First-principles data

compound  symmetry  case  functional  mean density of states in a window of roughly ±0.4 eV centred on E_F [states/eV per atom]
SnSi3C2Ge2  P3m1  neutral Si vacancy (site 6 of 6), 48-atom cell  rev-vdW-DF2  0.141